Computed values

rev-vdW-DF2 predicts that a 6-atom palladium nucleus on the surface of monolayer MoTe2 (unreacted adsorbed state) (remark: the same calculation in r2SCAN+rVV10 missed its lab check) has an E(heaped or upright) − E(flat-lying) of 0.05 eV.
RPBE predicts that rhenium cluster (n = 6) on a bare WC(0001) substrate with an tungsten-terminated surface (unreacted adsorbed state) (remark: the same calculation in r2SCAN+rVV10 missed its lab check) has an E(heaped or upright) − E(flat-lying) of 1.28 eV.
DFT (PBEsol) predicts that the Fe_n cluster (n = 2) on silylated α-cristobalite SiO2(101) (OSiMe3 coverage 2.4 nm⁻², OH coverage 2.4 nm⁻²) (unreacted adsorbed state) (remark: the same calculation in r2SCAN+rVV10 missed its lab check; may include a change of the surface itself; an atom lies within the surface; rests on an intact structure that is metastable against reacting with the surface; the flat form isn't level) has an E(heaped or upright) − E(flat-lying) of 0.02 eV.
rev-vdW-DF2 gives Zn 4-atom cluster on dimerized Si(100)-(2×1) carrying a single H on every dimer atom (unreacted adsorbed state) (remark: the same calculation in r2SCAN+rVV10 missed its lab check) an E(heaped or upright) − E(flat-lying) of -0.22 eV.
DFT (PBEsol) gives a 1T-HfS2-monolayer-supported In4 cluster (unreacted adsorbed state) (remark: the same calculation in r2SCAN+rVV10 missed its lab check; a larger cell may hold a lower, longer shape) an E(heaped or upright) − E(flat-lying) of 0.79 eV.
rev-vdW-DF2 predicts that a 3-atom Mn cluster on hydroxylated monoclinic HfO2(-111), with 2.3 terminal OH and 2.3 bridging OH per nm² (unreacted adsorbed state) (remark: the same calculation in r2SCAN+rVV10 missed its lab check) has an E(heaped or upright) − E(flat-lying) of 0.65 eV.
DFT (PBEsol) predicts that W_6 on clean monoclinic WO3(001) (unreacted adsorbed state) (remark: the same calculation in r2SCAN+rVV10 missed its lab check; rests on an intact structure that is metastable against reacting with the surface; the flat form isn't level) has an E(heaped or upright) − E(flat-lying) of -2.20 eV.
DFT (PBEsol) predicts that 5-atom Zn cluster on the Cu(111) surface (unreacted adsorbed state) (remark: the same calculation in r2SCAN+rVV10 missed its lab check; a larger cell may hold a lower, longer shape) has an E(heaped or upright) − E(flat-lying) of 0.24 eV.
DFT (PBEsol) gives Ag_4/RuAl(110) (clean surface) (unreacted adsorbed state) (remark: the same calculation in r2SCAN+rVV10 missed its lab check) an E(heaped or upright) − E(flat-lying) of 0.94 eV.
DFT (PBEsol) gives a 2-atom Ta cluster on β-Si3N4(10-10) with 4.5 NH2 and 4.5 NH per nm² (unreacted with the surface) (remark: the same calculation in r2SCAN+rVV10 missed its lab check; may include a change of the surface itself; rests on an intact structure that is metastable against reacting with the surface; the flat form isn't level) an E(heaped or upright) − E(flat-lying) of -0.29 eV.
DFT (PBEsol) predicts that In_3/(2×1)-O/W(110) (θ_O = 0.5 ML, O at 3-fold hollow sites) (unreacted adsorbed state) (remark: the same calculation in r2SCAN+rVV10 missed its lab check) has an E(heaped or upright) − E(flat-lying) of 0.77 eV.